Hg$_2$TeBr$_3$ (P2$_1$/c), neutral Hg monovacancy (4-fold site), relative to the pure elements, supercell of 24 atoms by r2SCAN+D3(BJ) → ΔE$_f$ 1.78 eV
HZn$_2$BO$_4$ (P2$_1$), neutral B monovacancy, relative to the pure elements, supercell of 32 atoms by r²SCAN → ΔE$_f$ 10.31 eV
VTaSi$_2$As$_2$ (P4mm), neutral As on the Si site, relative to the pure elements, supercell of 24 atoms by GGA-PBEsol → ΔE$_f$ 0.86 eV
IrCa$_2$O$_4$ (Cmmm), neutral O monovacancy (4-fold site), relative to the pure elements, supercell of 28 atoms by GGA-PBEsol → ΔE$_f$ 3.53 eV